First-principles data

r2SCAN+D3(BJ) run on CdI2-type silicon disulfide, under uniaxial strain of +0.5% in the [112̄0] direction finished: mean strain normal to the load axis = -0.085 %
r²SCAN run on tetragonal Sr₄ZnIn (space group P4/mmm, no. 123), under uniaxial strain of +2.4% in the [001] direction finished: mean strain normal to the load axis = -0.655 %